First-principles data

Q: What does PBE0@PBE give for Al2 O6 Sr1 Zr1 [I-42m, tetragonal]?
A: The calculated band gap is 5.43 eV.

Task: estimate the GGA-PBEsol result for 3R-copper aluminum dioxide ((0001) plane strained biaxially by +1.6%, remaining dimensions unchanged).
Answer: electron band mass 0.67 mₑ

Q: What does GGA-PBE give for Al4 Ga1 P4 Sb1 [Cm, monoclinic] (-3% (001) biaxial strain) (remark: doubtful: the gap is so narrow that the bands may be inverted)?
A: The electron band mass is 0.35 mₑ.

Q: What does r²SCAN give for Ge2 Si2 Ta1 Ti3 [Pmmm, orthorhombic] (under uniaxial strain of +1.5% in the [010] direction)?
A: The unit-cell parameter a is 3.635 Å, the lattice parameter b is 4.634 Å, the c-axis lattice parameter is 7.451 Å, the mass density is 6.958 g/cc, the average nearest-neighbor distance ⟨dNN⟩ is 2.595 Å and the shortest bond length from Ta to its first coordination sphere is 2.632 Å.